Q: What does DFT-PBEsol give for manganese replacing ruthenium at a Σ5 (210)[001] symmetrical tilt boundary in CsCl-structured RuAl (0.84 solutes per nm² of boundary) (remark: not checked against measurements)?
A: The ΔE_seg, most stable site, referenced to the like site in bulk RuAl (negative for binding) is -0.65 eV.